First-principles data

| crystal | space group | theory | mean atomic volume [Å^3/atom] |
|---|---|---|---|
| B6P3BiSb2 | P3m1, trigonal | MACE-MPA-0 (machine-learned potential) | 15.4 |
| SnMoSe4 | P2/m, monoclinic | rev-vdW-DF2 | 23.5 |